Calculated properties

Task: estimate the GGA-PBEsol result for hexagonal BaPt (P6$_{3}$/mmc).
Answer: smallest principal value of the phonon-limited resistivity tensor at room temperature 29.34 μΩ·cm and ρ$_{max}$/ρ$_{min}$ over crystal directions 1.05

Task: estimate the r²SCAN result for orthorhombic CsPtH (Cmcm).
Answer: volume 26 Å³/atom

Task: estimate the r2SCAN+rVV10 result for rhombohedral LiHfSe$_{2}$ (R$\bar{3}$m).
Answer: heat of formation -1.4 eV/atom

Q: What does a calculation of effective masses (r2SCAN on HSE06's structure, without spin-orbit coupling) give for hexagonal NaNbO$_{2}$ (P$\bar{6}$m2)?
A: The effective hole mass m$_{h}$* along the direction of smallest mass is 0.64 m_0, the hole effective mass in the heaviest direction is 1.05 m_0, the density of states effective mass of holes m$_{dh}$ is 0.73 m_0, the vertical energy spacing from the valence band edge to the next band below is 3.00 eV and the minimum VB1–VB2 splitting over states near the VBM is 3.00 eV.

Task: estimate the HSE result for orthorhombic Sm$_{3}$BiO$_{7}$ (Amm2) (remark: 4f levels left out).
Answer: calculated bandgap 2.9 eV

Q: What does rev-vdW-DF2 give for orthorhombic CaBeBr$_{4}$ (Cmcm)?
A: The heat of formation is -1.5 eV/atom.

Q: What does r²SCAN give for rhombohedral KF$_{3}$ (R$\bar{3}$m)?
A: The ρ$_{calc}$ is 2.75 g/cc, the energy above the convex hull of competing phases is 15 meV atom⁻¹ and the cohesive energy (E$_{coh}$) is 2.43 eV/atom.

In experiments on Bi12SiO20 (I23), the electron mass is 14 m_e (photocarrier kinetic response).
Q: What does r²SCAN give for Bi12SiO20 (I23)?
A: The conduction-band density of states effective mass is 2.26 m_0, the electron effective mass in the lightest direction is 0.84 m_0, the electron effective mass in the heaviest direction is 0.84 m_0, the interband spacing to the next-higher band at the electron band edge is 0.00 eV, the density of states effective mass of holes m$_{dh}$ is 2.97 m_0 and the effective hole mass m$_{h}$* along the direction of smallest mass is 1.67 m_0.